Calculated properties

## ordered In0.375Sc0.625N (No. 156)
PBEsol results
volume per atom: 13.8 Å³ per atom

## In2AlB3As6 (No. 174)
LDA results
remark: doubtful
density of states N(E) averaged over approximately EF ± 0.4 eV: 0.124 states/eV per atom

## NbTi3O8 (No. 10)
PBEsol results
remark: doubtful
density of states N(E) averaged over approximately EF ± 0.4 eV: 0.324 states/eV per atom

## Nb2WRuO8 (No. 35), +2% biaxial strain parallel to (001)
PBE results
volume per atom: 11.8 Å³ per atom